Calculated properties

| formula | symmetry | case | method | result |
|---|---|---|---|---|
| hafnium niobium nitride (Hf5NbN6) | P-3m1 | (0001) plane strained biaxially by +1%, remaining dimensions unchanged | PBE | electronic density of states near the Fermi level (within about 0.4 eV) 0.333 states/eV per atom; strain energy 4.265 meV atom⁻¹; mean in-plane stress σ_∥ (positive = tensile) 6.033 GPa |
| ordered Sc0.5Ga0.5N | R-3m | at the lattice parameters of ScAlN2 | PBE | average electron effective mass 0.48 m0 |